{"compound": "rutile titanium dioxide", "space_group": "P4_2/mnm, tetragonal", "system": "ruthenium dopant on a titanium site, charge -1, spin 1/2, about D2h symmetry, nucleus: Ti with 6 O at 1.94 to 2.01 Å, 3.57 Å from the atom with the most spin, mean of 4 alike", "method": "r2SCAN on HSE06 geometries", "remark": "hardly checked against measurements for such a metal; in a test radical the isotropic part was over 25% off the all-electron value", "⁴⁷Ti Fermi contact term a_iso [MHz]": 0.53, "dipolar hyperfine constant T for ⁴⁷Ti (A∥ = a_iso + 2T) [MHz]": 0.20}